{"formula": "diamond-cubic Ge", "sg": "Fd-3m, #227", "case": "sulfur-aluminum pair (S_{Ge}–Al_{Ge}), at the measured lattice, charge 0, spin 1/2, about C3v symmetry, nucleus: Ge with 4 Ge at 2.45 Å, 6.1 Å from the atom with the most spin, mean of 6 alike", "xc": "r2SCAN on HSE06 geometries", "remark": "the cell is far too small for this state; sensitive to the k-mesh; the isotropic part lacks core polarization", "isotropic ⁷³Ge hyperfine coupling a [MHz]": -17.0, "axial ⁷³Ge hyperfine coupling b (A∥ = a + 2b) [MHz]": -0.46}
{"formula": "zinc-blende Si0.5Ge0.5", "sg": "F-43m, #216", "case": "manganese interstitial (Mn_{i}), an ordered alloy, charge +2, spin 5/2, about Td symmetry, nucleus: Ge with 4 Si at 2.40 to 2.47 Å and 1 Mn at 2.83 Å, 2.83 Å from the atom with the most spin, mean of 6 alike", "xc": "r2SCAN on HSE06 geometries", "remark": "the isotropic part lacks core polarization", "isotropic ⁷³Ge hyperfine coupling a [MHz]": -2.25, "axial ⁷³Ge hyperfine coupling b (A∥ = a + 2b) [MHz]": -0.59}
{"formula": "tetragonal GeO2", "case": "substitutional chromium impurity at the germanium site (Cr_{Ge}), charge 0, spin 1, about D2h symmetry, nucleus: Ge with 6 O at 1.86 to 1.91 Å, 2.87 Å from the atom with the most spin, mean of 2 alike", "xc": "r2SCAN on HSE06 geometries", "remark": "the isotropic part lacks core polarization", "isotropic ⁷³Ge hyperfine coupling a [MHz]": -13.2, "axial ⁷³Ge hyperfine coupling b (A∥ = a + 2b) [MHz]": -0.30}